DFT results

According to PBE, HfWS8 (space group P422, No. 89) has a density of states within about 0.2 eV of the Fermi energy of 0.301 states/eV per atom.
According to HSE06@PBE, PbGeO3 (lead metagermanate) (space group Cm, No. 8) (uniaxial [100] strain of +2%) has a calculated smallest valence-to-conduction band gap at the same k-point of 1.213 eV.
At the PBEsol level, RhCuAl4 (space group Cmmm, No. 65) shows a density of states within about 0.2 eV of the Fermi energy of 0.401 states/eV per atom.
At the LDA level, IrAl2 (space group Fm-3m, No. 225) shows a volume per atom of 16.3 A^3/atom.
According to PBEsol, Ba3ZrTi2O9 (space group Pmm2, No. 25) (uniaxial [010] strain of -2.4%) has a longest Ti–X distance (X = first-shell neighbor) of 2.044 Å and an average Poisson strain of 0.812 %.
According to PBE+U, YMn7O12 (space group Im-3, No. 204) has a magnetic moment per atom of 1.40 μ_B/atom.
According to SevenNet-0+D3(BJ) (machine-learned potential), BiSbSTe2 (space group R3m, No. 160) has a Voigt–Reuss–Hill shear modulus of 11.47 GPa, a VRH Young's modulus of 31.81 GPa, an elastic stiffness c11 of 65.27 GPa, an elastic stiffness c12 of 37.93 GPa, an elastic stiffness c13 of 38.89 GPa and an elastic stiffness c33 of 60.11 GPa.
According to HSE06, a 2D sheet of Pb4SSeTe2 (remark: doubtful) has a CBM depth below vacuum of 3.93 eV.